Simulation summary

CdSnAsSb (Cc, No. 9), (010) slab, thickness t = 17.9 Å / HSEsol / theoretical smallest direct gap 0.780 eV
TiSn₃S₃Se₅ (Pm, No. 6), atomically thin sheet, 2-layer-thick film / HSEsol+SOC / theoretical smallest direct gap 0.873 eV